{"formula": "Sr₂Mg₃O₅", "sg": "Immm, No. 71", "xc": "PET-OMat-S (machine-learned potential)", "wavenumber of the lowest-lying optical phonon at the Brillouin zone centre (negative if imaginary) [1/cm]": -134.9}
{"formula": "VRuNiAu", "sg": "Pmmm", "case": "on the lattice of VRuPtAu", "xc": "DFT (PBEsol)", "wavenumber of the lowest-lying optical phonon at the Brillouin zone centre (negative if imaginary) [1/cm]": -111.6}
{"formula": "AlNbO4", "sg": "P2/c", "xc": "BLYP", "heat of formation [eV/atom]": -3.15}
{"formula": "TaTiFe4", "sg": "F-43m", "case": "on the lattice of HfTiFe4", "xc": "r2SCAN meta-GGA", "remark": "doubtful", "wavenumber of the lowest-lying optical phonon at the Brillouin zone centre (negative if imaginary) [1/cm]": 125.2}